Ta2GaC MAX phase (P63/mmc), +1.2% biaxial strain in the (0001) plane by SevenNet-l3i5 (machine-learned potential) (remark: without LO-TO splitting) -> ω_max(Γ) 582 cm-1
Ag4 Pd1 Sr1 (P-6m2, no. 187), under biaxial strain of -3% in the (10-10) plane, other dimensions fixed by DFT-r2SCAN (remark: without LO-TO splitting) -> ω_max(Γ) 232 cm-1
Co1 N1 Pd1 Pt2 (P4/mmm, no. 123) by HSE12s (remark: doubtful: it relaxed to a cell whose proportions differ from the given one's by over 8%; without LO-TO splitting) -> ω_max(Γ) 608 cm-1
full-Heusler VNi2Sn by PET-OMat-S (machine-learned potential) (remark: without LO-TO splitting) -> ω_max(Γ) 200 cm-1
chalcopyrite ZnGeSb2, (001)-plane biaxial strain: +1.5% by DFT-PBEsol (remark: without LO-TO splitting) -> ω_max(Γ) 219 cm-1
Cd1 K1 P1 (P-6m2, no. 187) by PET-OMAD-S (machine-learned potential) (remark: without LO-TO splitting) -> ω_max(Γ) 275 cm-1
Sc2 Te1 (I4/mmm, no. 139), (001)-plane biaxial strain: -1.5% by DFT-r2SCAN (remark: without LO-TO splitting) -> ω_max(Γ) 297 cm-1
Nb1 Sb1 Si1 (P4/nmm, no. 129) by DFT-r2SCAN (remark: without LO-TO splitting) -> ω_max(Γ) 379 cm-1
ordered Sn0.75Ge0.25O2 (P-4m2, no. 115), (110)-plane biaxial strain: +1% by DFT-r2SCAN (remark: without LO-TO splitting) -> ω_max(Γ) 787 cm-1
MgPbSSe (R3m) by PET-OMAD-S (machine-learned potential) (remark: without LO-TO splitting) -> ω_max(Γ) 232 cm-1
Ga3 Si1 Y6 Zn2 (I4mm, no. 107) by DFT-r2SCAN (remark: without LO-TO splitting) -> ω_max(Γ) 245 cm-1
Ag1 In1 Se4 Zn2 (I-42m, no. 121) by DFT-r2SCAN (remark: without LO-TO splitting) -> ω_max(Γ) 221 cm-1